compound  symmetry  case  method  remark  result
amorphous silicon oxycarbide with 9% C and no H (modelled as Si42C10O64)  -  one HCl molecule, at one cell's bottleneck, in a ring of 8 Si, 2 C and 6 O atoms, centred 1.79 Å from the nearest atom of the undisturbed glass, closest contact H to O 1.58 Å  PBE0-D3(BJ) on r2SCAN+rVV10 geometries  not checked against measurements; the glass is a bond-switching model; for the intact gas, which may also react with the glass  Ea for permeation (highest transition state on the easiest route through the glass vs. the free gas) 3.94 eV; diffusion barrier (highest point on the lowest-barrier path through the glass, relative to the lowest-energy site) 4.43 eV
α-cristobalite SiO2(101) with 4.9 single silanols per nm²  -  Mg atom (in C5H5Mg; bonded to 5 C, and to 2 O of the surface) of the adsorbed product of the step O-H* + MgCp2 → O-Mg(C5H5)* + CpH, coverage 0.61 per nm²  r2SCAN on r2SCAN+rVV10 geometries  the product may have lower forms  ground-state Bader charge of Mg 1.67 e; Bader charge on core-ionised Mg, counting the hole's positive charge 2.21 e; Bader electrons gained by the adsorbate upon core-hole creation (overestimates the charge transfer) 0.18
vacancy of S beside a vacancy of S across the layer in free-standing monolayer GeS (puckered)  -  -  rev-vdW-DF2  depends on the cell's size; not checked against measurements  formation energy of the neutral defect relative to α-S 3.58 eV; formation energy in charge state 0 with the chemical potentials at the Ge-rich limit 2.65 eV; formation energy in charge state 0 with the chemical potentials at the S-rich limit 3.58 eV
solid Cu(C14H28N3OS)2 (C14H28N3OS has SMILES CC(C)N(C(=O)N=C([S-])N(C(C)C)C(C)C)C(C)C)  -  molecular crystal, space group P-1, 1 formula unit per primitive cell  r2SCAN-D4//rev-vdW-DF2  the same calculation in rev-vdW-DF2 missed its lab check on differences between like compounds; melting and decomposition are ignored; this method overstates metal-organics' vapor pressures, on average over tenfold; a very soft mode may overstate the entropy and pressure  base-10 logarithm of the vapor pressure in Pa at 25 °C -9.6; base-10 logarithm of the vapor pressure in Pa at 200 °C 2.2; base-10 logarithm of the vapor pressure in Pa at 250 °C 4.1; base-10 logarithm of the vapor pressure in Pa at 300 °C 5.7; sublimation temperature at 1 Torr vapor pressure 471 K
amorphous AlOF model  -  reaction Al(Me2amd)2* + F* → Al vacancy + AlF(Me2amd)2(g) (Me2amd = N,N'-dimethylacetamidinate) at a top Al atom (originally bonded to 4 F and 2 O), 1.39 nm² cell of a rebuilt version of the surface  HSE06-D3(BJ)//r2SCAN+rVV10  not checked against measurements; a state may be metastable; one site of one small amorphous model  energy required for desorption of the etch product 4.41 eV
single gas-phase pair of neutral Zn and Pd atoms  -  lowest-energy state found, zero impact parameter, as a function of c.m. collision energy  scalar-relativistic MP2  not checked against measurements  apsis of the collision at 1 eV 1.830 angstrom; apsis of the collision at 3 eV 1.726 angstrom; apsis of the collision at 10 eV 1.547 angstrom; apsis of the collision at 30 eV 1.338 angstrom; apsis of the collision at 100 eV 1.083 angstrom; apsis of the collision at 300 eV 0.843 angstrom
reduced-density amorphous InGaZnO₄ (ρ = 4.75 g cm⁻³)  -  O atom (bonded to 2 In and 1 Zn at 1.94 to 2.11 Å), quenched structure 3, no defects  HSE06 on r2SCAN geometries  such values missed their lab check; a learned potential made the glass; the sign means little, as η is near 1  electric quadrupole coupling constant C_Q of the O-17 nucleus -5.39 MHz
an As dangling bond (backed by two Ga and one In) with added F near the interface of Al2O3 on In0.5Ga0.5As(110)  -  1.0 Å into the In0.5Ga0.5As from interface 2, the lower (110) face of In0.5Ga0.5As against Al2O3  HSE06 hybrid DFT  one site in one model; the site was built around H, so may be tight; a lower structure may be missing; the passivant also bonds to other atoms; not checked against measurements  ΔE(passivation) with F₂ molecules as the source or sink of atoms, for εF at midgap in In₀.₅Ga₀.₅As (negative values exothermic) -2.27 eV; passivation reaction energy (negative if exothermic) from HF, releasing 1/2 H2 (Fermi level at mid-gap of In0.5Ga0.5As) 0.64 eV
gaseous C2F3Cl⁻  -  doublet, anion of: chlorotrifluoroethylene  ωB97X-D3(BJ)  -  zero-point vibrational energy (ZPVE) 0.465 eV; lowest harmonic vibrational frequency 51 cm-1; largest harmonic wavenumber 1782 cm-1
gas-phase reaction IrCp(CO)(PF3) → IrCp(CO) + PF3  -  -  PBE0-D3(BJ)  not checked against measurements; a ground state's spin is unsure  enthalpy of bond dissociation at 298 K 291.6 kJ/mol; reaction entropy at 298 K and 1 bar 188 J/(mol K)
CoSi2  Fm-3m  Ru migration by the vacancy mechanism, on Co's site, paired with a vacancy of Co  r2SCAN meta-GGA  -  QTAIM charge of Ru in the ground-state configuration -1.29 e; m_Ru, lowest-energy state 0.0 Bohr magnetons; ground-state relaxation volume 1.5 Å³; shortest Ru-Si distance in the lowest-energy state 2.33 angstrom
pseudomorphic Ir/Pt(100)  -  -  r2SCAN+rVV10  this method missed its lab check on wetting  formation energy per atom of monolayer 1 relative to the unstrained bulk metal (negative = wetting) 0.76 eV; formation energy per atom of monolayer 2 relative to the unstrained bulk metal -0.15 eV; first-monolayer wetting energy per unit area relative to the bulk metal (negative = wetting) 1.57 J m-2; Eb(1 ML) = (E_slab + N E_atom − EML/slab)/N 6.82 eV
near-interface Sn_Ga with added H in a-SiO₂/a-InGaZnO₄ (model 2)  -  within non-crystalline InGaZnO₄, 2.5 Å from interface no. 1  HSE06 hybrid DFT  one site in one model  net spin moment of the cell at charge +2 0.00 Bohr magnetons
surface reaction TaBr₃(a) → TaBr₂(a) + Br(a) on the N termination of ε-TaN(10-11)  -  -  RPBE//rev-vdW-DF2  -  Ea from the adsorbed reactant 0.18 eV
unsupported (11-20) slab of corundum-type α-Al₂O₃ (space group R-3c) containing 6 cation layers  -  Miller indices based on a 4.8 × 4.8 × 13.0 Å unit cell, each surface carrying 1 extra O in peroxide form per 36 Å² cell  one-shot HSE06 on r2SCAN+rVV10 orbitals and geometries  this method missed its lab check; the k-mesh can miss a band edge  average bulk-referenced IP of the two surfaces 9.78 eV
aqueous conversion of [Sb(C2H6O7P2)(OH)(H2O)] (seesaw, singlet, ligand bound by 2 phosphoryl O, protonated at alcohol O and phosphoryl O ×2) to [Sb(C2H6O7P2)(OH)(H2O)2] (square pyramidal, singlet, ligand bound by 2 phosphoryl O, protonated at alcohol O and phosphoryl O ×2)  -  balanced by liquid water; ligand, in any protonation state: 1-hydroxyethane-1,1-diphosphonate  ωB97M-V/SMD//B3LYP-D4 with no outer waters  not checked against measurements  standard ΔG at 25 °C 5.6 kJ/mol